DFT results

| Compound | Space group | Case | Method | Remark | Magnetization M [μ_B/atom] | lab value |
|---|---|---|---|---|---|---|
| Ti2Mn2VNiAl2 | P-4m2 | - | DFT-PBEsol | doubtful | 0.01 | - |
| Co2PtPd intermetallic | P4/mmm | - | AM05 | - | 1.10 | - |
| cobalt mercury fluoride CoHgF2 | R-3m | up-up-down-down spin configuration | DFT-r2SCAN | - | 0.00 | - |
| iron silicide Fe5Si | C2/m | moments aligned ferromagnetically | r²SCAN+SOC | - | 2.07 | - |
| CeNiAl2 intermetallic | Cmcm | - | mBEEF | - | 0.25 | - |
| lanthanum dysprosium copper silicide LaDyCu2Si2 | P-3m1 | - | DFT-HSE06 | - | 0.79 | - |
| copper chromium iodide Cu2CrI6 | R3 | - | DFT-HSE06 | - | 0.32 | - |
| MnZn3Te2Se2 | Cmm2 | in the MnNi3Te2Se2 lattice | vdW-DF-cx | - | 0.62 | - |
| HfMnCoPt intermetallic | Pmmm | -0.5% (001) biaxial strain | r²SCAN-L | - | 0.96 | - |
| strontium iron iridium germanide Sr2FeIr4Ge3 | P-4m2 | - | MGGAC | - | 0.36 | - |
| Pu2SOBr2 | P-4m2 | - | LDA+U | - | 1.67 | - |
| scandium chromium aluminum oxide ScCr2AlO6 | R3 | uniaxially strained by +0.8% along [0001] | PBEsol+SOC | - | 0.60 | - |
| CrFe5Al2 | I4/mmm | -2.4% uniaxial strain along [001] | DFT (LDA) | - | 0.46 | - |
| FeSnPb | Ima2 | - | DFT-r2SCAN | - | 0.74 | - |
| TaMnIrNi intermetallic | Pmmm | in the VMnIrNi lattice | WC | - | 0.30 | - |
| VOCl | - | 2D form | DFT-PBEsol | - | 0.67 | - |
| Co5Fe3 | Cmmm | - | PBEsol+SOC | - | 2.05 | - |
| Y2CoPt intermetallic | P4/mmm | in the Y2CoNi lattice | DFT-HSE06 | - | 0.17 | - |
| Mn4N | Pm-3m | - | DFT-PBEsol | doubtful | 0.30 | saturation moment per atom = 0.24 μB (0 K, magnetization) |
| scandium chromium germanide ScCr2Ge2 | I4/mmm | -1.5% biaxial (001) strain at constant perpendicular cell length | HSEsol | - | 0.00 | - |
| rubidium sodium iron bromide Rb2NaFeBr6 | Immm | magnetic ordering: UUD | optPBE-vdW | - | 0.17 | - |
| nickel iron oxide NiFe3O6 | Cmmm | - | DFT-PBEsol | - | 0.22 | - |
| vanadium platinum sulfide VPt2S6 | P-3m1 | P = 8 GPa | r²SCAN+rVV10 | - | 0.14 | - |
| V3Nb3Ge2Si | P-62m | moments aligned ferromagnetically | DFT-r2SCAN | - | 0.43 | - |
| Fe6GaTl intermetallic | P4/mmm | -1.5% (001) biaxial strain | DFT (LDA) | - | 1.71 | - |
| Mn3CoFe6Ni6 intermetallic | I4mm | - | DFT-r2SCAN | - | 2.09 | - |
| CrAs2Se6 | R3 | - | DFT (LDA) | doubtful: the run may have ended in a false, metastable or unconverged electronic or spin state | 0.00 | - |
| RuCo3NiAg3 intermetallic | P1 | P1 ordered phase, 43% dissimilar pairs | DFT-HSE06 | - | 0.92 | - |
| gadolinium molybdenum oxide Gd2MoO6 | I-42m | P = 12 GPa | DFT-r2SCAN | - | 1.56 | - |
| KVS2O8 | C2/m | - | SCAN | - | 0.17 | - |
| MnPd2 intermetallic | Cmcm | - | MS-PBEl | not the ground state | 1.54 | - |
| C4H12Cl2CoN20 | P4nc | - | r²SCAN+rVV10 | - | 0.03 | - |